First-principles data

Calculations on an unsupported 8-cation-layer (101) slab cleaved from ferroelectric o-Hf₀.₅Zr₀.₅O₂ (Pca21) (peroxo species formed by adding 1 O to each surface of a 37 Å² cell, c-axis polarization, Hf and Zr occupying alternate cation planes) with HSE06 on r²SCAN+rVV10 geometries (remark: not checked against measurements; includes the effect of the field from its faces' net charge; it may have no barrier to the lower form; only metastable) yield a slab energy in excess of the bulk crystal and free O₂ at 0 K, divided by the total area of both surfaces of 1.715 J m-2 and a total energy referenced to the bulk monoclinic (P21/c) crystal and isolated O₂ molecules at T = 0 K of 559.0 meV per cation. Calculations on an unsupported 2-cation-layer (001) slab cleaved from ferroelectric o-ZrO₂ (Pca21) (c as the polar axis, uptake of 2 H₂O per surface in a 27 Å² cell) with LDA on r²SCAN+rVV10 geometries (remark: not checked against measurements; includes the effect of the field from its faces' net charge; it may have no barrier to the lower form; only metastable) yield a slab energy in excess of the bulk crystal and free H₂O at 0 K, divided by the total area of both surfaces of -0.477 J m-2 and a total energy referenced to the bulk monoclinic (P21/c) crystal and isolated H₂O molecules at T = 0 K of -357.3 meV per cation.